Calculated properties

compound, system, functional, remark, switching barrier [meV per 5-atom cell]
an α-In2Se3-type monolayer of Ga2S3, uniform polarization reversal at fixed lattice, HSE06 on r²SCAN+rVV10 geometries, not checked against measurements; not at this method's own saddle, 75.04